First-principles data

beta-Ga2O3 in C2/m, Mg on Ga's site next to Zn on Ga's site, charge -1, spin 1/2, on the Ga site with 4 O at a mean 1.84 Å and the Ga site with 6 O at a mean 2.00 Å, about C1 symmetry, nucleus: Zn with 4 O at 1.89 to 1.99 Å, part of the defect, 1.99 Å from the atom with the most spin by PBEsol on HSE06 geometries → zinc-67 nuclear quadrupole coupling constant (NQCC) 20.6 MHz, Voronoi spin population of the atom 0.020 electrons
gaseous (SiF3)2O, name: hexafluorodisiloxane by G0W0@ωB97X-D3(BJ)//ωB97X-D3(BJ) → binding energy of the occupied level numbered 7 from the HOMO, degenerate sets counted once 19.1 eV, binding energy of the occupied level numbered 8 from the HOMO, degenerate sets counted once 19.6 eV
H diffusion along the Σ3(112)[1-10] symmetric tilt GB in bcc Nb by RPBE (remark: the same calculation in r2SCAN missed its lab check) → relative stability of substitutional H (energy above the lowest-energy H state there) 2.07 eV, energy difference between interstitial H and the most stable state of H there 0.00 eV
amorphous In-Zn oxide (In:Zn = 1:2), Zn atom (bonded to 4 O; 3.36 Å from the defect) at an O vacancy (charge 0; the missing O was bonded to 2 In and 1 Zn; nearest metals In at 1.6 Å, Zn at 1.6 Å, In at 2.1 Å, Zn at 2.9 Å and Zn at 3.2 Å) by HSE06 on r²SCAN geometries (remark: such values missed their lab check; a learned potential made the glass) → C_Q(⁶⁷Zn) 20.5 MHz
amorphous In-Ga oxide (In:Ga = 1:1), O atom (bonded to 2 In and 1 Ga at 1.83 to 2.16 Å), defect-free, quenched sample 7 by r²SCAN (remark: such values missed their lab check; a learned potential made the glass) → ¹⁷O NMR quadrupolar coupling parameter C_Q 6.15 MHz, quadrupolar asymmetry parameter ηQ 0.27
SiH2Cl2 on the CH3-modified NbSi2(10-12) slab (silicon termination, initial CH3 surface density 7.8 per nm²), 1.53 nm² cell by RPBE//rev-vdW-DF2 (remark: the same calculation in rev-vdW-DF2 missed its lab check on clean surfaces; the surface itself rearranges; it may split as it lands; may include a further rebuilding of the surface) → ΔE_ads (negative for stable adsorption) 0.12 eV
carbon (C) in Fd-3m, substitutional gadolinium dopant (GdC), neutral, 1 unpaired electron by r²SCAN + T-matrix and Boltzmann transport (remark: this method missed its lab check; leaves out scattering by the defect's spin or reorientation; the force constants are rough; its structure depends on the supercell's size) → lattice thermal conductivity (LTC) with 1 × 10^17 defects/cm^3 at T = 300 K 2260 W/(m·K), lattice thermal conductivity κL (300 K, 1e18 defects/cm³) 2020 W/(m·K), phonon thermal conductivity at 300 K and a defect density of 1 × 10¹⁹ cm⁻³ 1200 W/(m·K), lattice thermal conductivity at 300 K for a defect concentration of 1 × 10²⁰ cm⁻³ 291 W/(m·K), phononic thermal conductivity at 300 K with 1 × 10²¹ defects per cubic centimetre 45.2 W/(m·K)
silicon carbide (SiC) in P6_3mc, Si-site V impurity at the basal 90° Shockley partial dislocation with C core, 4H polytype, Burgers vector 1/3⟨1-100⟩, line along ⟨11-20⟩, glide plane (0001), core structure: glide set, with the single-period reconstruction, one defect per 12.3 Å of line by dielectric-dependent r²SCAN hybrid on r²SCAN geometries (remark: the same calculation in r2SCAN missed its lab check in Si) → binding energy to the dislocation in charge state 0 (positive = attractive) 1.23 eV
platinum (Pt) in Fm-3m, unsupported 1.13-nm-thick nanosheet with (111) faces, made, 5 atomic layers, with 7.5 Cl atoms/nm² adsorbed in an ordered layer on the top face by PBEsol → adsorption height of Cl relative to the highest film atom 2.27 angstrom, d_min(Cl_ads–Pt) 2.27 angstrom
TiN(100) (clean surface), Hf atom (bonded to 10 C and 2 Cl) of intact adsorbed HfCp2Cl2, coverage 0.86 per nm² by r²SCAN ΔSCF on r²SCAN+rVV10 geometries (remark: not checked against measurements; less sure for a transition metal in a compound) → initial-state part of the Hf 4f7/2 shift (relative to Hf bonded to 2 Cl and 10 C in gaseous HfCp2Cl2, after adding the adsorbate-free surface's work function) -0.54 eV
cassiterite (tin dioxide), complex formed by a zinc dopant on a tin site and a zinc dopant on a tin site (ZnSn–ZnSn), charge -3, spin 1/2, about Cs symmetry, nucleus: O with 1 Sn at 2.10 Å and 2 Zn at 2.15 to 2.21 Å, with the most spin by HSE06 → principal component of A(¹⁷O) with the smallest absolute value 85.9 MHz, ¹⁷O HFC principal value Aii (second largest in magnitude) 89.1 MHz, ¹⁷O principal hyperfine coupling constant (largest in magnitude) -319 MHz, core-polarisation term of the isotropic ¹⁷O HFCC 117 MHz
gaseous Ga(OH)(Me-amd)2, name: bis(N,N'-dimethylacetamidinato)(hydroxo)gallium by B2GP-PLYP-D3(BJ)//ωB97X-D3(BJ) (remark: not checked against measurements) → ionisation energy (vertical) 7.54 eV, adiabatic ionisation energy 7.08 eV